First-principles data

Pt(CH2CHCH2)2/SiH2Cl2 thermal ALD process for PtSi on Si-terminated PtSi(011) (b < a < c), doses: 10 Pa for 2 s then 100 Pa for 10 s, with 5 s purges | a mean-field microkinetic model on RPBE//rev-vdW-DF2 (worse than guessing on published processes) (remark: this model missed its lab check; growth from the precursor alone may be false; the model has no sink for the precursor's carbon, so any that stays limits growth; saturation is unsure, as dense layers rebuild the surface; no growth of PtSi; that may be false, as this functional puts deposition too far uphill) | net Pt GPC at 100 °C 0.00 atoms/nm² | net Si GPC at 100 °C 0.00 atoms/nm²